DFT results

According to transition-state theory on rev-vdW-DF2//r2SCAN+rVV10, GeH4 adsorbed on methylated amorphous SiO2 (a model of SiOCH), with 2.8 Si-CH3 and 1.4 OH per nm² (1.45 nm² cell) (remark: not checked against measurements; one patch of a glass that a learned potential made; the slab may have a lower form) has an Arrhenius activation energy of molecular desorption at 250 °C of 0.17 eV, a decadic logarithm of the molecular desorption rate constant in s⁻¹ at 150 °C of 11.7, a decadic logarithm of the molecular desorption rate constant in s⁻¹ at 250 °C of 12.2, a decadic logarithm of the molecular desorption rate constant in s⁻¹ at 350 °C of 12.4 and a decadic logarithm of the molecular desorption rate constant in s⁻¹ at 450 °C of 12.6. At the r2SCAN+rVV10 level, a Cl atom (bonded to 3 W of the surface; one of 3 alike) of reacted SiCl4 (split into ClSi (on W) and 3 × Cl (on W)) on adsorbate-free W (110) facet (coverage 0.88 per nm²) (remark: other products may be lower) shows a shortest Cl–W bond length to the surface of 2.47 Å, a Cl-W bond length to surface (max) of 2.61 Å and a height relative to the topmost heavy atom of the surface before adsorption of 1.9 Å. According to scalar-relativistic r2SCAN, an isolated pair of neutral Si and Cd atoms (lowest electronic state found, the interaction energy over the bare nuclei's repulsion) (remark: not checked against measurements) has a screening function at r = 1.8 Å of 0.000554, a screening function at r = 2 Å of 0.000108, a screening function at r = 2.2 Å of -0.000124 and a screening function at r = 2.4 Å of -0.000226. According to DFT (PBEsol), the band of the bend of GeH bonded to three Ge (2 modes per cell) at the reacting site before the step Ge-H* + SiMe3(NMe2) → Ge-NMe2* + SiHMe3 on H-passivated Ge(100)-2×1 surface made up of H–Ge–Ge–H dimers (1.3 nm² cell) (remark: not checked against measurements) has a surface-normal component of the infrared intensity per cell of 0.2 km/mol. According to ωB97M-V//r2SCAN+rVV10, the reaction BuCCH → C6H10* (in which the surface's Si-N bond parts; BuCCH = 1-hexyne) on a-Si3N4 with 4.3 NH2/nm² and 4.3 NH/nm² (1.16 nm² cell) (remark: r2SCAN+rVV10 missed its lab check on barriers; its edge-sharing tetrahedra may be unusually reactive; one patch of a glass that a learned potential made; the slab has a lower form) has a reaction barrier from the adsorbed state of 2.41 eV and a transition-state energy relative to the separated reactants of 1.58 eV. At the optB88-vdW//rev-vdW-DF2 level, Al(CH3)3F adsorbed on an aluminum-terminated RuAl(100) slab precovered with 16.7 fluorine atoms per nm² (1.07 nm² cell) (remark: the same calculation in rev-vdW-DF2 missed its lab check on clean surfaces; the surface itself rearranges; an adsorbed state may be short-lived; the search may have missed a lower arrangement of the layer) shows an E_form using solid Al and CH4, HF and H2 gases as references of 0.35 eV. According to LAK on r2SCAN geometries, an O atom (bonded to 2 Ga and 1 Zn; 2.73 Å from the defect) at interstitial H (charge +1; as a hydroxyl; nearest metals In at 2.6 Å, Ga at 2.6 Å, In at 2.7 Å, Ga at 2.7 Å and Ga at 3.0 Å) in amorphous In-Ga-Zn oxide (In:Ga:Zn = 2:2:1) (remark: such values missed their lab check; a learned potential made the glass) has a ¹⁷O quadrupolar coupling constant C_Q of 4.81 MHz. At the r2SCAN+rVV10 level, bis(tert-butylimido)bis(dimethylamido)molybdenum adsorbed on a full inhibitor layer of trimethoxy(propyl)silane (bound by Si(nPr)(OMe)3 → SiC5H13O2* + CH2O* + ½ H2; 2.0 per nm²), less one molecule per cell, on bare Mo(110) (1.54 nm² cell) (remark: not checked against measurements; it binds more strongly between the inhibitors) shows an adsorption energy for molecular (undissociated) adsorption, negative if favorable of -1.23 eV. At the DFT (r2SCAN) level, the As PKA in cubic GaAs (No. 216) (bonded to 4 Ga, 144-atom cell at 0 K, kicked along [0.75 0.4 1], 54° from pointing at a bonded neighbour, on a line that passes 1.3 Å from the As atom 3.8 Å ahead, one trajectory after a recoil of 14.3 eV) (remark: not checked against measurements) shows an excess energy of the relaxed damaged cell over the undamaged cell of 2.65 eV. According to r2SCAN+rVV10//rev-vdW-DF2, an adlayer of atomic F on Ru/Si-terminated CsCl-type RuSi(110) (0.97 nm² cell) (remark: not checked against measurements; the surface itself rearranges; at best metastable in rev-vdW-DF2; may be too high, as it was run without spin) has a mean formation energy per adsorbate at 10.3 per nm², against F2(g) of -3.53 eV. According to r2SCAN ΔSCF, a Zn atom (neighbours O at 1.91, 1.97, 2.11, 2.31 and 2.41 Å; nearest metal Ga at 2.86 Å) in amorphous In-Ga-Zn oxide (In:Ga:Zn = 1:4:1) (defect-free, quenched sample 1) (remark: not checked against measurements; a learned potential made the glass) has a core-electron binding energy shift ΔCEBE of Zn 2p from the Zn mean in the defect-free film of 0.65 eV. At the HSE06 + transition-state theory with a kT/h prefactor level, a Si dangling bond (backed by two Si and one O) near the interface of HfO2 on Si(001) (0.4 Å into the Si from interface 1, the upper (001) face of Si against HfO2, total charge 0, reaction: Si• + H2O → Si-OH + H) (remark: one path at one site in one model; the released atom ends up bonded, not free; an end point may not be fully relaxed; more than one step, with one saddle converged; not checked against measurements) shows a decadic logarithm of the ZPVE-corrected rate constant of the reverse reaction in s⁻¹ at 125 °C of 2.2 and a decadic logarithm of the ZPVE-corrected rate constant of the reverse reaction in s⁻¹ at 400 °C of 6.8. At the DFT (r2SCAN) level, an O atom (neighbours Ga at 1.84 Å (which has 5 O), Ga at 1.84 Å (3 O), Zn at 2.00 Å (4 O); 2.93 Å from the defect) at an O vacancy (charge +1; the missing O was bonded to 2 Ga and 1 Zn; nearest metals Ga at 1.4 Å, Ga at 1.8 Å, Zn at 2.6 Å, Ga at 3.5 Å and Zn at 3.6 Å) in amorphous GaZnO_x (Ga/Zn = 2/1) (remark: not checked against measurements; a learned potential made the glass; this form is never the stable one in HSE06) shows a ¹⁷O isotropic hyperfine coupling constant of -57.1 MHz, a principal value of A(¹⁷O) with the smallest magnitude of -46.6 MHz, a principal value of A(¹⁷O) with the second-largest magnitude of -47.1 MHz and a principal ¹⁷O hyperfine coupling constant of largest magnitude of -77.6 MHz. According to RPBE//rev-vdW-DF2, the surface step Al(Me-amd)(C2H5)2(ads) → Al(Me-amd)(C2H5)(ads) + C2H5(ads) on the Al/Co termination of CoAl(110) (Me-amd: N,N'-dimethylacetamidinate) (remark: the reactant is unbound in this method, so this means little) has a forward activation barrier from the adsorbed reactant of 0.55 eV. At the r2SCAN+rVV10 level, the reaction CH3* + H* → CH4(g) (recombinative desorption) at facing atoms of two dimer rows (Ge-CH3 and Ge-H) on otherwise H-covered Si(001)-2×1 (2.36 nm² cell) (remark: not checked against measurements; a state with two lone dangling bonds may have a lower, spin-polarized form) shows a ΔE_rxn (separated products) of 1.36 eV, a ΔE_r to the adsorbed product state, prior to desorption of 1.22 eV and an energy of desorption of the gaseous product of 0.14 eV. According to HSE06 on r2SCAN geometries, a Ga atom (bonded to 5 O; 3.53 Å from the defect) at interstitial H (charge +1; as a hydroxyl; nearest metals Zn at 2.5 Å, Zn at 2.5 Å, In at 2.8 Å, Zn at 3.4 Å and In at 3.5 Å) in amorphous InGaZnO4 of low density (5.53 g/cm³) (remark: such values missed their lab check; a learned potential made the glass) has a ⁷¹Ga NMR quadrupolar coupling parameter C_Q of -14.3 MHz.